[DFT (r2SCAN)] amorphous In-Zn-O with In:Zn = 1:1, O atom (neighbours Zn at 1.95 Å (which has 4 O), Zn at 1.96 Å (5 O), In at 2.14 Å (4 O), In at 2.62 Å (6 O); 2.73 Å from the defect) at interstitial H (charge -1; as H on metal; nearest metals In at 1.8 Å, Zn at 2.3 Å, Zn at 2.6 Å, Zn at 2.7 Å and In at 3.2 Å) (remark: such values missed their lab check; a learned potential made the glass; usually not the lowest form at this charge): ¹⁷O quadrupolar coupling constant C_Q = -1.40 MHz, asymmetry η_Q of the quadrupole coupling tensor = 0.49
[LAK on r²SCAN geometries] a-In–Ga–Zn–O with cation ratio In:Ga:Zn = 1:1:2, O atom (neighbours Zn at 1.83 Å (which has 3 O), Ga at 1.85 Å (4 O), Zn at 1.95 Å (5 O); 3.48 Å from the defect) at an O vacancy (charge +2; the missing O was bonded to 1 Ga and 2 Zn; nearest metals Zn at 2.4 Å, Zn at 2.5 Å, Ga at 3.0 Å, Zn at 3.6 Å and Zn at 3.6 Å) (remark: such values missed their lab check; a learned potential made the glass): ¹⁷O quadrupolar coupling constant C_Q = 4.06 MHz, asymmetry η_Q of the quadrupole coupling tensor = 0.61
[r²SCAN with semicore states] amorphous phase of InGaZnO4 (3 K/ps quench), O atom (bonded to 1 Ga and 2 Zn at 1.80 to 1.98 Å), defect-free, quenched sample 7 (remark: such values missed their lab check; a learned potential made the glass): ¹⁷O quadrupolar coupling constant C_Q = 5.41 MHz
[HSE06 on r²SCAN geometries] amorphous Ga-Zn-O with Ga:Zn = 1:1, O atom (bonded to 1 Ga and 3 Zn at 1.84 to 2.21 Å), defect-free, quenched sample 1 (remark: such values missed their lab check; a learned potential made the glass): ¹⁷O quadrupolar coupling constant C_Q = -2.26 MHz
[LAK on r²SCAN geometries] a-In–Ga–Zn–O with cation ratio In:Ga:Zn = 4:2:3, O atom (bonded to 3 In and 1 Ga; 3.55 Å from the defect) at an O vacancy (charge +2; the missing O was bonded to 2 In and 1 Zn; nearest metals Zn at 2.0 Å, In at 2.4 Å, In at 2.6 Å, In at 3.1 Å and Zn at 3.1 Å) (remark: such values missed their lab check; a learned potential made the glass; the sign means little, as η is near 1): ¹⁷O quadrupolar coupling constant C_Q = -1.54 MHz
[HSE06 on r²SCAN geometries] a-In–Ga–Zn–O with cation ratio In:Ga:Zn = 1:3:2, O atom (bonded to 3 Ga; 3.77 Å from the defect) at interstitial H (charge -1; as a hydroxyl; nearest metals Ga at 2.3 Å, Zn at 2.5 Å, Ga at 2.8 Å, Zn at 2.8 Å and Ga at 2.9 Å) (remark: such values missed their lab check; a learned potential made the glass; metals trap two of the electrons, and in HSE06 such forms are almost never as stable as charge +1): ¹⁷O quadrupolar coupling constant C_Q = 5.49 MHz
[LAK on r²SCAN geometries] amorphous In-Zn-O with In:Zn = 5:1, O atom (bonded to 4 In at 2.13 to 2.33 Å), defect-free, quenched sample 1 (remark: such values missed their lab check; a learned potential made the glass): ¹⁷O quadrupolar coupling constant C_Q = 2.77 MHz
[HSE06 on r²SCAN geometries] a-In–Ga–Zn–O with cation ratio In:Ga:Zn = 3:1:2, O atom (of a hydroxyl; neighbours In at 2.27 Å (which has 6 O), In at 2.30 Å (5 O), In at 2.32 Å (6 O); H at 0.977 Å; 0.98 Å from the defect) at interstitial H (charge -1; as a hydroxyl; nearest metals In at 2.3 Å, In at 2.4 Å, In at 2.4 Å, In at 2.8 Å and In at 2.9 Å) (remark: such values missed their lab check; a learned potential made the glass; it may ionize in a larger cell; metals trap two of the electrons, and in HSE06 such forms are almost never as stable as charge +1): ¹⁷O quadrupolar coupling constant C_Q = -5.76 MHz, asymmetry η_Q of the quadrupole coupling tensor = 0.18
[DFT (r2SCAN)] amorphous Ga-Zn oxide (Ga:Zn = 5:1), O atom (of a hydroxyl; neighbours Ga at 2.08 Å (which has 5 O), Ga at 2.10 Å (5 O), Ga at 2.14 Å (5 O); H at 0.970 Å; 0.97 Å from the defect) at interstitial H (charge +1; as a hydroxyl; nearest metals Ga at 2.5 Å, Ga at 2.5 Å, Zn at 2.5 Å, Zn at 2.5 Å and Ga at 2.6 Å) (remark: such values missed their lab check; a learned potential made the glass; includes a lasting rearrangement of the glass): ¹⁷O quadrupolar coupling constant C_Q = -5.59 MHz, asymmetry η_Q of the quadrupole coupling tensor = 0.08
[LAK on r²SCAN geometries] amorphous In-Zn oxide (In:Zn = 1:3), O atom (bonded to 1 In and 3 Zn; 3.75 Å from the defect) at interstitial H (charge +1; as a hydroxyl; nearest metals Zn at 2.3 Å, In at 2.7 Å, Zn at 2.7 Å, Zn at 2.8 Å and In at 2.8 Å) (remark: such values missed their lab check; a learned potential made the glass): ¹⁷O quadrupolar coupling constant C_Q = 1.96 MHz
[LAK on r²SCAN geometries] a-In–Ga–Zn–O with cation ratio In:Ga:Zn = 10:1:1, O atom (bonded to 4 In at 2.11 to 2.26 Å), defect-free, quenched sample 4 (remark: such values missed their lab check; a learned potential made the glass): ¹⁷O quadrupolar coupling constant C_Q = 0.90 MHz
[LAK on r²SCAN geometries] amorphous In-Ga oxide (In:Ga = 2:1), O atom (bonded to 1 In and 2 Ga at 1.84 to 2.23 Å), defect-free, quenched sample 2 (remark: such values missed their lab check; a learned potential made the glass): ¹⁷O quadrupolar coupling constant C_Q = 5.74 MHz
[DFT (r2SCAN)] amorphous In2O3, O atom (bonded to 4 In; 3.17 Å from the defect) at an O vacancy holding two H (charge +2; as one H on metal and a hydroxyl; the missing O was bonded to 4 In; nearest metals In at 2.0 Å, In at 2.3 Å, In at 2.4 Å, In at 3.0 Å and In at 3.7 Å) (remark: such values missed their lab check; a learned potential made the glass): ¹⁷O quadrupolar coupling constant C_Q = -1.99 MHz, asymmetry η_Q of the quadrupole coupling tensor = 0.58
[HSE06 on r²SCAN geometries] a-In–Ga–Zn–O with cation ratio In:Ga:Zn = 2:3:1, O atom (bonded to 2 Ga at 1.77 to 1.78 Å), defect-free, quenched sample 1 (remark: such values missed their lab check; a learned potential made the glass): ¹⁷O quadrupolar coupling constant C_Q = -5.32 MHz
[LAK on r²SCAN geometries] amorphous In-Ga-Zn oxide (In:Ga:Zn = 2:1:1), O atom (bonded to 3 In and 1 Zn at 2.04 to 2.16 Å), defect-free, quenched sample 2 (remark: such values missed their lab check; a learned potential made the glass): ¹⁷O quadrupolar coupling constant C_Q = -3.15 MHz
[LAK on r²SCAN geometries] amorphous In-Ga oxide (In:Ga = 1:1), O atom (neighbours Ga at 1.84 Å (which has 4 O), Ga at 1.85 Å (4 O), In at 2.39 Å (4 O); 3.16 Å from the defect) at an O vacancy holding one H (charge -1; as H on metal; the missing O was bonded to 3 In; nearest metals In at 1.6 Å, In at 2.1 Å, Ga at 3.1 Å, In at 3.5 Å and In at 3.6 Å) (remark: such values missed their lab check; a learned potential made the glass; it may ionize in a larger cell; metals trap two of the electrons, and in HSE06 such forms are almost never as stable as charge +1): ¹⁷O quadrupolar coupling constant C_Q = 4.84 MHz, asymmetry η_Q of the quadrupole coupling tensor = 0.30
[LAK on r²SCAN geometries] a-In–Ga–Zn–O with cation ratio In:Ga:Zn = 2:2:1, O atom (bonded to 3 Ga at 1.85 to 1.99 Å) (the higher in coupling of 2 such), defect-free, quenched sample 7 (remark: such values missed their lab check; a learned potential made the glass): ¹⁷O quadrupolar coupling constant C_Q = 5.34 MHz
[DFT (r2SCAN)] a-In–Ga–Zn–O with cation ratio In:Ga:Zn = 5:1:3, O atom (bonded to 1 In, 1 Ga and 2 Zn at 1.85 to 2.47 Å), defect-free, quenched sample 2 (remark: such values missed their lab check; a learned potential made the glass): ¹⁷O quadrupolar coupling constant C_Q = -4.43 MHz, asymmetry η_Q of the quadrupole coupling tensor = 0.66
[LAK on r²SCAN geometries] amorphous In-Ga-Zn oxide (In:Ga:Zn = 5:1:6), O atom (bonded to 3 In and 1 Zn; 3.82 Å from the defect) at interstitial H (charge -1; as H on metal; nearest metals In at 1.8 Å, Zn at 2.2 Å, Zn at 2.5 Å, Zn at 3.2 Å and In at 3.3 Å) (remark: such values missed their lab check; a learned potential made the glass; usually not the lowest form at this charge): ¹⁷O quadrupolar coupling constant C_Q = -1.56 MHz
[DFT (r2SCAN)] amorphous In-Ga-O with In:Ga = 1:2, O atom (bonded to 2 In and 1 Ga at 1.85 to 2.09 Å), defect-free, quenched sample 2 (remark: such values missed their lab check; a learned potential made the glass): ¹⁷O quadrupolar coupling constant C_Q = 6.37 MHz, asymmetry η_Q of the quadrupole coupling tensor = 0.06
[LAK on r²SCAN geometries] a-In–Ga–Zn–O with cation ratio In:Ga:Zn = 1:3:6, O atom (bonded to 2 Ga and 1 Zn; 3.13 Å from the defect) at an O vacancy holding one H (charge -1; as H on metal; the missing O was bonded to 1 Ga and 3 Zn; nearest metals Ga at 1.7 Å, Zn at 2.0 Å, Zn at 2.7 Å, Zn at 3.1 Å and Zn at 3.2 Å) (remark: such values missed their lab check; a learned potential made the glass; it may ionize in a larger cell; metals trap two of the electrons, and in HSE06 such forms are almost never as stable as charge +1): ¹⁷O quadrupolar coupling constant C_Q = 5.56 MHz
[HSE06 on r²SCAN geometries] Ga2O3 with an amorphous structure, O atom (bonded to 3 Ga; 2.90 Å from the defect) at an O vacancy (charge +2; the missing O was bonded to 4 Ga; nearest metals Ga at 1.9 Å, Ga at 2.1 Å, Ga at 2.4 Å, Ga at 2.6 Å and Ga at 3.1 Å) (remark: such values missed their lab check; a learned potential made the glass): ¹⁷O quadrupolar coupling constant C_Q = 5.02 MHz
[LAK on r²SCAN geometries] a-In–Ga–Zn–O with cation ratio In:Ga:Zn = 4:1:1, O atom (bonded to 4 In; 3.24 Å from the defect) at an O vacancy holding two H (charge +2; as one H on metal and a hydroxyl; the missing O was bonded to 4 In; nearest metals In at 2.1 Å, In at 2.2 Å, In at 2.3 Å, In at 2.7 Å and In at 3.6 Å) (remark: such values missed their lab check; a learned potential made the glass; includes a lasting rearrangement of the glass): ¹⁷O quadrupolar coupling constant C_Q = 2.53 MHz
[LAK on r²SCAN geometries] amorphous In-Ga-O with In:Ga = 1:5, O atom (bonded to 1 In and 3 Ga; 2.99 Å from the defect) at an O vacancy holding one H (charge +1; as H on metal; the missing O was bonded to 3 Ga; nearest metals Ga at 1.8 Å, Ga at 1.8 Å, Ga at 2.2 Å, Ga at 3.5 Å and Ga at 3.9 Å) (remark: such values missed their lab check; a learned potential made the glass): ¹⁷O quadrupolar coupling constant C_Q = -2.85 MHz